Computed values

Q: What does r²SCAN+rVV10 give for zinc-blende-type GaN alloyed with Zn and Si at cation fractions of 25% and 25%, respectively (cell and ions relaxed to zero stress, single Ga₂₄Zn₁₂Si₁₂N₄₈ SQS cell) (remark: not checked against measurements)?
A: The relative energy with respect to the wurtzite phase is -0.6 meV per formula unit.